tetragonal BaNb₇O₉ (space group No. 123)
functional: optPBE-vdW
electronic DOS in a window of about ±0.4 eV centered on the Fermi energy: 0.275 states/eV per atom

majindeite (Mg₂Mo₃O₈), Ga-for-Mg substitution (Ga_{Mg}) (6-fold site), 1 out of 4
functional: DFT-PBEsol
remark: doubtful: this method may have relaxed the cell to another structure than the given one
electronic DOS in a window of about ±0.4 eV centered on the Fermi energy: 0.259 states/eV per atom

Yb3Si5 (space group P31m), Zn substituting for Si (3-fold site), 1 in 15
functional: r2SCAN+SOC
electronic DOS in a window of about ±0.4 eV centered on the Fermi energy: 3.491 states/eV per atom

Ag8In2Sn (space group P-1), neutral Sn-on-In antisite, 33-atom cell
functional: DFT (r2SCAN)
electronic DOS in a window of about ±0.4 eV centered on the Fermi energy: 0.275 states/eV per atom

trigonal Au₃Ag₇Sn (space group No. 156), neutral Sn self-interstitial (Snᵢ), 33-atom supercell
functional: rev-vdW-DF2
electronic DOS in a window of about ±0.4 eV centered on the Fermi energy: 0.295 states/eV per atom

rhombohedral Zr₃NbO (space group No. 166), F-for-O substitution (F_{O}), 1 out of 7
functional: DFT (r2SCAN)
electronic DOS in a window of about ±0.4 eV centered on the Fermi energy: 0.788 states/eV per atom

tetragonal Co₂PdSi₂ (space group No. 127), Bi-for-Si substitution (Bi_{Si}), 1 out of 12
functional: DFT (r2SCAN)
electronic DOS in a window of about ±0.4 eV centered on the Fermi energy: 0.521 states/eV per atom

triclinic MnFePt₂Ni₂ (space group No. 1), Co-for-Ni substitution (Co_{Ni}), 1 out of 8
functional: DFT (r2SCAN)
remark: doubtful
electronic DOS in a window of about ±0.4 eV centered on the Fermi energy: 0.888 states/eV per atom
spin polarization ratio near the Fermi energy: -11.77 %
net spin magnetisation per cell: 3.672 μ_B
maximum atom-resolved spin moment: 3.811 μ_B

monoclinic Sc₂Pt₇RhIn₆ (space group No. 6)
functional: hybrid DFT (HSE06)
remark: doubtful: the cells may differ in a second way, such as a distortion that only some of them made, so their differences needn't come from the stated change
electronic DOS in a window of about ±0.4 eV centered on the Fermi energy: 0.303 states/eV per atom

monoclinic AgSn₂Sb₃ (space group No. 9), neutral Ag-on-Sn antisite (Ag_{Sn}) (site 2 of 2), 36-atom supercell
functional: DFT (LDA)
electronic DOS in a window of about ±0.4 eV centered on the Fermi energy: 0.280 states/eV per atom

rhombohedral Sc₄RhPd₂Au (space group No. 166), neutral Pd-on-Au antisite (Pd_{Au}), 32-atom supercell
functional: SG4
electronic DOS in a window of about ±0.4 eV centered on the Fermi energy: 0.665 states/eV per atom

hexagonal BaZnGa (space group No. 194), Sr-for-Ba substitution (Sr_{Ba}), 1 out of 8
functional: r2SCAN+D4
electronic DOS in a window of about ±0.4 eV centered on the Fermi energy: 0.775 states/eV per atom

Ir3Pt (space group P4/mmm), neutral Pt vacancy, 48-atom cell
functional: DFT (r2SCAN)
electronic DOS in a window of about ±0.4 eV centered on the Fermi energy: 1.013 states/eV per atom

rhombohedral MgSc₃Fe₈ (space group No. 160), neutral Fe vacancy (V_{Fe}) (site 3 of 4), 36-atom supercell
functional: DFT-PBEsol
electronic DOS in a window of about ±0.4 eV centered on the Fermi energy: 0.986 states/eV per atom
spin polarization ratio near the Fermi energy: -8.83 %
net spin magnetisation per cell: 29.16 μ_B
maximum atom-resolved spin moment: 1.617 μ_B

tetragonal RuRhCoAl₃ (space group No. 99), Ge-for-Al substitution (Ge_{Al}) (next to 4 Rh and 4 Ru), 1 out of 12
functional: OFR2
electronic DOS in a window of about ±0.4 eV centered on the Fermi energy: 0.355 states/eV per atom

tetragonal MgRh₄Zn₂Ge (space group No. 123)
functional: hybrid DFT (HSE06)
electronic DOS in a window of about ±0.4 eV centered on the Fermi energy: 0.249 states/eV per atom